First-principles data

Al2GaPAs2(001) surface (Immm), 11.3 Å thick / LDA / average DOS within approximately ±0.2 eV of the Fermi level 0.299 states/eV per atom
Al3Cu2Ag3(11-20) surface (R3m), 5.7 Å thick / LDA / average DOS within approximately ±0.2 eV of the Fermi level 0.368 states/eV per atom